- trigonal Hf3S5Te (P3m1): r2SCAN+rVV10 computed bandgap 0.0 eV